Simulation summary

Compound & System & Method & Mean net Bader charge of Zn [e] & Mean net Bader charge of O [e] & Mean net Bader charge of S [e] \\
\hline
flat-constrained layered hexagonal ZnO with 4.17% S substitution on the anion sublattice & supercell of Zn48O46S2, σij = 0 for all components & r2SCAN+rVV10 & 1.30 & -1.31 & -1.01 \\